Computed values

[HSE06 hybrid DFT] CsSnFBr2(010) [P2_1/m, No. 11], 8.7-Å-thick slab: nearest-neighbor distance averaged over all atoms = 2.489 Å, slab thickness d between the centres of the outermost atoms = 7.388 Å, closest atom–atom distance = 2.028 Å
[MACE-MPA-0 (machine-learned potential)] ZrNbSn [I4/mmm]: C44 = 55.20 GPa, Poisson's ratio (Voigt–Reuss–Hill average) = 0.331
[DFT-LDA] Ni2GaGe2(010) [Pmmn, No. 59], 8.2-Å-thick slab: vacuum work function = 4.70 eV
[r2SCAN meta-GGA] CsLiCdO2 [C2/m, No. 12], H_i^× center, 30 atoms per supercell, pure elements as reference: defect formation energy = 0.98 eV
[PBE0] YScCu2Te4 [P2/m, No. 10]: calculated widest DOS gap near the Fermi level EF = 1.436 eV, calculated E_gap (HOMO-LUMO) = 1.436 eV
[HSEsol] Rb2NaIrCl6 [P-3m1], (11-20) surface, 7.0 Å film: ionisation energy = 6.34 eV
[r2SCAN meta-GGA] FrLiPo [P4/nmm], (100) surface, 15.4 Å film: E_vac − E_CBM = 2.07 eV
[MS-PBEl] MgSc4Ag2Zn [R-3m, No. 166], In_Mg center, substituted fraction x = 1/4: density of states within about 0.4 eV of the Fermi energy = 0.848 states/eV per atom